Formula  Case  Functional  Remark  Born effective charge Z* of Gd (average) [e]  Born effective charge Z* of Zr (average) [e]  Born effective charge Z* of O (average) [e]
tetragonal (P42/nmc) ZrO2 with Gd on 12.5% of the cation sites and compensating vacancies on 3.12% of the O sites  clamped to the polar phase's (001) plane at +2% biaxial strain, in its own lowest orientation, one quasi-random Zr28Gd4O62 cell  r²SCAN+rVV10  the tetragonal cell is distorted, and is tetragonal only on average  3.99  5.26  -2.63